Formula; System; Theory; Remark; Net spin moment of the cell [μB]; Largest spin moment on one atom [μB]
β-InSe; Ge-on-In substitution (Ge_In), biaxial ε∥ = -4.5% on (0001), doping level 1/16; PBE+D3(BJ); doubtful: the moment doesn't fit the electron count, so bands are partly filled on this k-mesh; 0.556; 0.067